Simulation summary

- MgZnO2 (space group P-4m2), +2% (100) biaxial strain: PBE+rVV10L electron band mass 0.25 m0